Computed values

When Cu2Au (Cmcm) is calculated with HSE06 (remark: doubtful: it includes the strain energy of another functional's geometry), the ΔEf is -0.06 eV atom⁻¹. We ran PBEsol on FeMn4 (I4/m) and found that its ΔEf is 0.08 eV atom⁻¹. When TaSbRh6 (P4/mmm) (2 + 2 superlattice) is calculated with r2SCAN, the ΔEf is -0.47 eV atom⁻¹. When AlCoBe4 (F-43m) is calculated with PBEsol, the strong-absorption onset (α = 10 μm⁻¹) is 0.910 eV, the reflectivity at 589 nm is 48.88 %, the refractive index n (λ = 589 nm) is 4.203, the k at 589 nm is 2.411, the refractive index n (λ = 193 nm) is 1.819 and the k at 193 nm is 2.528.